## 4H-silicon carbide [P63mc, hexagonal], hydrogen–beryllium defect pair (H_i–Be_Si), 4H polytype, charge -1, nearly C3v symmetry
r²SCAN results
bond length H-C (at the defect): 1.075 Å
bond length Be-H (at the defect): 1.566 Å
net spin moment: 0 μB